Task: estimate the vdW-DF-C09 result for a neutral Ga monovacancy (next to 1 In and 3 Se) in rhombohedral InGaSeTe [R3m] (32-atom cell) (remark: doubtful: the moment doesn't fit the electron count, so bands are partly filled on this k-mesh).
Answer: net spin moment of the cell 0.673 μB and largest spin moment on one atom 0.087 μB

Q: What does SCAN+rVV10 give for S at the N position (site 8 of 8) in tetragonal Sc5In3N8 [P4mm] (3.12% S) (remark: doubtful)?
A: The net spin moment of the cell is 0.112 μB and the largest spin moment on one atom is 0.025 μB.

Task: estimate the WC result for Si substituting for N (site 2 of 6) in In2GaAl3N6 [Pm] (16.7% Si) (remark: doubtful).
Answer: net spin moment of the cell 0.169 μB and largest spin moment on one atom 0.043 μB

Q: What does LDA give for Ge at the Ga position in tetragonal LiAgGa2S4 [I-42m] (1 in 8) (remark: doubtful)?
A: The net spin moment of the cell is 0.093 μB and the largest spin moment on one atom is 0.020 μB.

Q: What does HLE16 give for a neutral Ag monovacancy (site 2 of 2) in monoclinic Sc3PdAg3O8 [C2/m] (30-atom cell)?
A: The net spin moment of the cell is 1 μB and the largest spin moment on one atom is 0.129 μB.

Task: estimate the LDA result for a neutral In monovacancy (site 1 of 4) in rhombohedral In4Al4PAs7 [R3m] (48-atom cell) (remark: doubtful).
Answer: net spin moment of the cell 0.992 μB

Q: What does HSE12s give for Hg substituting for Li (7-fold site) in Li3CeSb2 [P-3m1] (1 in 27)?
A: The net spin moment of the cell is 10 μB and the largest spin moment on one atom is 1.035 μB.

Task: estimate the LDA result for a neutral Cl monovacancy (site 3 of 3) in monoclinic C3Se2Cl4 [P21/m] (36-atom cell).
Answer: net spin moment of the cell 1 μB and largest spin moment on one atom 0.827 μB

Task: estimate the r²SCAN result for a neutral O monovacancy (site 4 of 4) in orthorhombic CaMg2Ti2O7 [Imm2] (24-atom cell).
Answer: net spin moment of the cell 2 μB and largest spin moment on one atom 0.513 μB

Q: What does r²SCAN give for Tl substituting for Cd (site 3 of 5) in Cd5ZnS5Te [P3m1] (1 in 20) (remark: doubtful: the moment doesn't fit the electron count, so bands are partly filled on this k-mesh)?
A: The net spin moment of the cell is 0.778 μB and the largest spin moment on one atom is 0.168 μB.

Q: What does TM give for a neutral Ni-on-Ge antisite in Ni3Ge [P63/mmc] (24-atom cell) (remark: doubtful)?
A: The net spin moment of the cell is 1.982 μB.

Q: What does HSE give for Au substituting for Mn in MnFe3Se4 [P-42m] (1 in 4)?
A: The net spin moment of the cell is 2 μB and the largest spin moment on one atom is 3.864 μB.

Q: What does vdW-DF2 give for Br at the S position (site 2 of 3) in monoclinic V5S8 [C2/m] (1 in 16) (remark: doubtful: the moment doesn't fit the electron count, so bands are partly filled on this k-mesh)?
A: The net spin moment of the cell is 9.14 μB and the largest spin moment on one atom is 1.642 μB.

Q: What does r2SCAN+D3(BJ) give for Se at the I position (next to 2 I) in triclinic SbI3Cl8 [P-1] (11.1% Se)?
A: The net spin moment of the cell is 1 μB and the largest spin moment on one atom is 0.205 μB.

Q: What does AM05 give for Ba at the Rb position in tetragonal RbLiTe [P4/nmm] (1 in 16) (remark: doubtful: the moment doesn't fit the electron count, so bands are partly filled on this k-mesh)?
A: The net spin moment of the cell is 0.748 μB and the largest spin moment on one atom is 0.057 μB.

Task: estimate the vdW-DF2 result for Ni at the Bi position in tetragonal zircon BiVO4 [I41/amd] (1 in 8).
Answer: net spin moment of the cell 3 μB and largest spin moment on one atom 1.796 μB